Computed values

[r²SCAN] Th2IrSi3 (space group P6/mmm): magnetic moment = 0.00 μ_B/atom